Simulation summary

AlRbSe2 (space group I-42d, tetragonal) by hybrid DFT (HSE06) → computed energy gap 3.71 eV
AlBeAsTe (space group Pmn21, orthorhombic) by r2SCAN+rVV10 → net magnetization 0.00 μ_B/atom